Task: estimate the r2SCAN-D4//ωB97X-D3(BJ) result for the gas-phase ion-pair formation e⁻ + Mg(OH)(OtBu) → Mg(OtBu)⁺ (rearranged) + OH⁻ + e⁻ (remark: not checked against measurements).
Answer: minimum energy thermochemically required for the reaction at 0 K 9.90 eV

Task: estimate the r2SCAN+rVV10 result for a Pca2_1 Hf₀.₅Zr₀.₅O₂ (001) slab in vacuum (6 cation layers) (polar axis c, Hf and Zr in alternate planes, with 1 × (O replaced by NH) on each face per 26 Å² cell, faces named by its polarization as cut) (remark: not checked against measurements; the film left that phase as it relaxed, and what it became depends on the search).
Answer: half the slab's total excess 2D stress along the 5.04 Å lattice vector (tensile positive) 0.20 N/m, half the slab's total excess 2D stress perpendicular to the 5.04 Å lattice vector (tensile positive) 4.45 N/m and absolute off-diagonal in-plane component of the excess stress tensor per face, with one axis along the 5.04 Å cell edge 4.82 N/m

Q: What does r²SCAN give for a Zn atom (bonded to 4 O; 2.67 Å from the defect) at an O vacancy holding two H (charge +2; as one H on metal and a hydroxyl; the missing O was bonded to 1 In, 1 Ga and 2 Zn; nearest metals Zn at 1.8 Å, Zn at 2.0 Å, Ga at 2.2 Å, In at 2.9 Å and Zn at 3.3 Å) in amorphous In-Ga-Zn-O (In:Ga:Zn = 2:1:2) (remark: such values missed their lab check; a learned potential made the glass)?
A: The C_Q(⁶⁷Zn) is -22.0 MHz and the EFG tensor asymmetry is 0.85.

Q: What does r2SCAN+rVV10 give for Zn-doped anatase TiO₂ with 2 Zn substituting for Ti and 2 oxygen vacancies per 8 formula units (relaxed to zero stress, lowest-energy configuration sampled, SG P21) (remark: not checked against measurements; the anatase cell is probably only metastable; the anatase cell is partly reconstructed)?
A: The O-projected weight of the valence band edge is 0.78, the Zn-projected weight of the valence band edge is 0.19, the Ti contribution to the conduction band minimum is 0.93 and the O contribution to the conduction band minimum is 0.06.

Task: estimate the B2GP-PLYP-D3(BJ)//ωB97X-D3(BJ) result for the gas-phase ion-pair formation e⁻ + Cu(OMe)2 → Cu(OMe)⁻ + OCH3⁺ (rearranged) + e⁻ (remark: not checked against measurements; the double hybrid and the other functionals disagree).
Answer: minimum energy thermochemically required for the reaction at 0 K 7.98 eV

Task: estimate the HSE06 result for interstitial H near the interface of SiO₂ on Si₀.₇₅Ge₀.₂₅(110) strained to Si (Si₀.₇₅Ge₀.₂₅, 8.5 Å from interface 2, bonding to Si: 2 at charge +1, 1 at charge -1) (remark: one site in one model; this method missed its lab check).
Answer: isotropic Ge-73 hyperfine coupling constant of the atom with the largest spin density, charge state 0 -86.7 MHz

Q: What does rev-vdW-DF2 give for solid Sb2Cl10 (SMILES [Cl][Sb-]1([Cl])([Cl])([Cl])[Cl+][Sb-]([Cl])([Cl])([Cl])([Cl])[Cl+]1) (P21/c phase, molecular solid, 4 formula units in each primitive cell)?
A: The ρ_calc is 3.030 g/cm3, the length of the crystallographic unique axis is 11.818 angstrom and the lowest non-acoustic phonon frequency at the Gamma point is 19 cm^-1.

Q: What does r2SCAN+rVV10 give for the reaction Mo(PhEt)2 → C16H19Mo* + H* (by C-H scission; Mo(PhEt)2 = bis(ethylbenzene)molybdenum) at a full inhibitor layer of aniline (bound by aniline → C6H6N* + ½ H2; 2.6 per nm²) on bare Mo(110) (1.54 nm² cell) (remark: a spectator ligand has slipped on or left its metal; an unconfirmed saddle; the inhibitors move aside, over an unknown barrier)?
A: The transition-state C–H distance (reacting atoms) is 1.33 angstrom, the transition-state H–Mo distance (reacting atoms) is 1.92 angstrom and the transition-state C–Mo distance (reacting atoms) is 2.38 angstrom.

Task: estimate the HSE06 on r2SCAN geometries result for an O atom (bonded to 4 In at 2.14 to 2.25 Å) in amorphous In₂O₃ (a-In₂O₃) (pristine, quenched model 4) (remark: such values missed their lab check; a learned potential made the glass).
Answer: ¹⁷O C_Q 2.69 MHz

Task: estimate the ωB97M-V//ωB97X-D3(BJ) result for gaseous As(NH2) (name: amidoarsenic) (remark: a ground state's spin is unsure).
Answer: ground state multiplicity M 3

Task: estimate the optB88-vdW//rev-vdW-DF2 result for Si₂(ads) on Al₃Ta(110) with Al termination (remark: the same calculation in rev-vdW-DF2 missed its lab check).
Answer: formation energy relative to SiH₄(g) and H₂(g) 0.28 eV

Task: estimate the ωB97M-V//ωB97X-D3(BJ) result for the gas-phase dissociative electron attachment e⁻ + Mo(MeCp)(NO) → Mo(NO) + MeCp⁻ (remark: not checked against measurements; a ground state's spin is unsure; spin-contaminated).
Answer: minimum energy thermochemically required for the reaction at 0 K 1.99 eV

Task: estimate the r2SCAN + a Boltzmann size-effect model result for MgCu₂ (space group Fd3̄m, #227) ((110) single crystal, in-plane transport perpendicular to [11̄0], fully diffuse surface scattering (p = 0)) (remark: not checked against measurements; its bulk resistivity comes from a calculation that missed its lab check).
Answer: resistivity of a 5 nm wide square wire at 295 K 23.8 uOhm cm, resistivity of a 10 nm wide square wire at 295 K 14.1 uOhm cm and resistivity of a 20 nm wide square wire at 295 K 9.15 uOhm cm

Q: What does PBE0-D3(BJ) give for the gas-phase reaction CF2CCHC(CF2)OH → CF2CCC(CF2)OH + H (remark: not checked against measurements)?
A: The molar enthalpy of reaction at 298 K is 364.0 kJ/mol and the ΔS_rxn (298 K, 1 bar) is 138 J/(mol K).

Task: estimate the r²SCAN result for W at an Ir site in a-Ir₄₅Ta₅₅ (mean of the per-site values) (remark: not checked against measurements; a learned potential made the glass; only 2 sites gave a value).
Answer: E_sub with μ_W and μ_Ir set to the bulk elements 1.46 eV

Task: estimate the r2SCAN+rVV10 result for an O vacancy near the interface of amorphous SiO2 on monolayer MoS2 (1.8 Å into the amorphous SiO2 from interface 1, at a site bonded to 2 Si, Fermi level at the VBM of monolayer MoS2, against O2 molecules) (remark: one site in one model; not converged with the cell's size; not checked against measurements).
Answer: E_f (q = +1) 6.37 eV

Q: What does r2SCAN on r2SCAN+rVV10 geometries give for a surface O atom (bonded to 2 Al, and to N of the adsorbate; accepting an H bond from O; 0.1 Å below the adsorbate-free surface's top heavy atom) beside reacted NH (turned into NH2 (with H from the slab, on O)) on hydroxylated α-Al₂O₃(0001) surface with 15.3 bridging OH groups per nm² (areal coverage of 0.73 per square nanometer) (remark: other products may be lower)?
A: The net Bader charge of the oxygen atom in the ground state is -1.03 e and the Bader charge of O with the core hole (hole charge included) is -0.59 e.

Q: What does RPBE//r2SCAN+rVV10 give for the reaction 1/2 N2(g) → N(surface) on initially clean Ir(111) after adsorption of 11.8 N atoms per nm² (simulation cell with a 0.76 nm² cross-section parallel to the surface) (remark: r2SCAN+rVV10 missed its lab check)?
A: The average reaction energy from zero to this coverage is 0.94 eV and the interval-averaged reaction energy (coverage from 7.9/nm² to the current coverage) is 1.65 eV.

Task: estimate the r2SCAN-D4/SMD//B3LYP-D4 with 12 explicit outer waters result for the acid dissociation equilibrium H₂SO₃ ⇌ H⁺ + HSO₃⁻ in aqueous solution (ligand, in any protonation state: sulfite) (remark: the method's mean absolute error on like measurements is 2.0 log units).
Answer: dissociation constant (pKa, 25 °C) -1.0

Q: What does RPBE + dilute-defect thermodynamics with r2SCAN vibrations give for a monovacancy in Ru (space group P6₃/mmc, #194) (remark: the same calculation in r2SCAN missed its lab check on diffusion in compounds, but not in pure metals)?
A: The base-10 logarithm of the equilibrium number of defects per lattice site at 400 °C is -19.0.

Q: What does r2SCAN-D4//ωB97X-D3(BJ) give for the gas-phase dissociative ionization e⁻ + CF3OCHF2 → CHF2OCF2 + F⁺ + 2 e⁻ (parent molecule: difluoromethyl trifluoromethyl ether)?
A: The minimum energy thermochemically required for the reaction at 0 K is 22.81 eV.

Q: What does r2SCAN on HSE06 geometries give for a nitrogen vacancy in sinoite (Si₂N₂O) (charge -2, spin 1/2, about C1 symmetry, nucleus: N with 3 Si at 1.68 to 1.88 Å, 1.88 Å from the atom with the most spin) (remark: in a test radical the isotropic part was over 25% off the all-electron value)?
A: The ¹⁴N isotropic hyperfine coupling constant is 40.9 MHz and the axial part b of the ¹⁴N hyperfine interaction (A∥ = a_iso + 2b) is 1.78 MHz.

Q: What does r2SCAN+rVV10//rev-vdW-DF2 give for Si₂H₆* + Cl* → SiH₃SiH₂* + HCl* on Si-terminated TaSi₂(101̄2) (remark: the same calculation in rev-vdW-DF2 missed its lab check; an adsorbate has partly split; a lower path, on which other bonds change too, may exist)?
A: The barrier height from the separately adsorbed reactants is 2.45 eV.

Q: What does r²SCAN give for an In atom (with a share of the trapped electrons; neighbours O at 2.14, 2.23, 2.23 and 2.54 Å; nearest metal Ga at 2.80 Å; 1.75 Å from the defect) at an O vacancy holding one H (charge -1; as H on metal; the missing O was bonded to 2 In and 1 Ga; nearest metals Ga at 1.5 Å, In at 1.7 Å, In at 2.3 Å, Ga at 3.8 Å and In at 3.9 Å) in amorphous In-Ga-Zn-O (In:Ga:Zn = 2:1:1) (remark: a learned potential made the glass; metals trap two of the electrons, and in HSE06 such forms are almost never as stable as charge +1)?
A: The n_s(defect) − n_s(no defect) within the same atom's sphere is 0.15.

Task: estimate the CCSD(T)//ωB97X-D3(BJ) result for the gas-phase dissociative electron attachment e⁻ + HfCl3(NH3) → HfCl3⁻ + NH3 (remark: not checked against measurements).
Answer: minimum energy thermochemically required for the reaction at 0 K -0.45 eV

Q: What does r2SCAN+rVV10 on rescaled rev-vdW-DF2 geometries give for O in place of one N atom in the top plane of the N-terminated ε-TaN(10-11) surface (remark: the same calculation in rev-vdW-DF2 missed its lab check on pure metals)?
A: The substitution energy (O taken from gaseous H2O minus H2, N returned to gaseous NH3 minus 3/2 H2) is -0.94 eV and the impurity segregation energy, E(this site) − E(same site type 4.8 Å deep) is -1.36 eV.

Task: estimate the ωB97M-V//ωB97X-D3(BJ) result for the gas-phase oxidative addition Rh(MeCp) + Si2H6 → Rh(MeCp)(SiH3)2 (remark: this method missed its lab check on activation energies).
Answer: enthalpy of the activated complex at 298 K relative to the separated-reactant asymptote (triplet route, elementary step 2 of 2) -129.7 kJ/mol

Task: estimate the ωB97M-V/SMD//B3LYP-D4 result for the first transition state in the aqueous cleavage of the Si-C bond of Si(OH)2F-CH2SiH3 (a cluster model of SiC or SiCO) by water (3 further explicit waters, in pure water, associative path; at this point: Si-O forms and 3 H transfers).
Answer: Si-C WBO (bond to leaving group) 0.72, intrinsic atomic orbital partial charge on the central silicon atom 1.82 e, partial charge on the leaving carbon from intrinsic atomic orbital analysis -1.12 e and Wiberg bond order of the Si–O bond being formed 0.54

Q: What does LAK on r2SCAN geometries give for a Ga atom (neighbours O at 1.85, 1.85 and 1.86 Å; nearest metal Zn at 3.06 Å; 1.83 Å from the defect) with the most spin in its sphere at an O vacancy (charge +1; the missing O was bonded to 1 In, 2 Ga and 1 Zn; nearest metals Ga at 1.8 Å, In at 2.4 Å, Ga at 2.4 Å, Zn at 2.4 Å and Ga at 3.5 Å) in amorphous In-Ga-Zn-O (In:Ga:Zn = 1:2:1) (remark: not checked against measurements; a learned potential made the glass; the isotropic part lacks core polarization; this form is never the stable one in HSE06)?
A: The A_iso(⁶⁹Ga) is 2160 MHz, the principal ⁶⁹Ga hyperfine coupling constant of smallest magnitude is 2084 MHz, the intermediate-magnitude principal value of the ⁶⁹Ga hyperfine tensor is 2085 MHz and the gallium-69 principal hyperfine parameter A of largest magnitude is 2311 MHz.

Task: estimate the PBEsol on HSE06 geometries result for phosphorus on the silicon site next to phosphorus on the silicon site in β-Si₃N₄ (space group P6₃/m, #176) (charge +1, spin 1/2, about C1 symmetry, nucleus: Si with 4 N at 1.72 to 1.73 Å, 2.89 Å from the atom with the most spin) (remark: this charge is never the stable one; the isotropic part lacks core polarization).
Answer: Fermi-contact hyperfine coupling a for silicon-29 -79.2 MHz and ²⁹Si dipolar hyperfine coupling T (A∥ = a_iso + 2T) -4.96 MHz

Task: estimate the HISS result for Sn on Hf's site in monoclinic HfO2 (space group P21/c) (net spin 1 μB at charge +1 and 0 μB at charge 0).
Answer: mass-weighted displacement ΔQ between charge states +1 and 0 3.46 amu^½ Å and max. atomic displacement, +1/0 0.17 angstrom

Q: What does HSE06 + Boltzmann transport with a constant mean free path give for Na₃Pt₄Ge₄ (space group I4̄3m, #217) (DFT-r2SCAN optimised crystal structure) (remark: the same calculation in r2SCAN missed its lab check)?
A: The single-band carrier concentration at 295 K from the absolute value of the mean R_H is 1.97 ×10²² cm⁻³ and the Hall mobility per nm of mean free path at 295 K is 1.26 cm²/Vs.